Calculated properties

Task: estimate the DFT (r2SCAN) result for Zr6Mn2FeRh3 (space group Cmmm).
Answer: mean distance from Fe to its 8 nearest neighbours 2.761 Å

Task: estimate the DFT (PBEsol) result for Cr2FePd2 (space group Cmcm).
Answer: mean distance from Fe to its 8 nearest neighbours 2.510 Å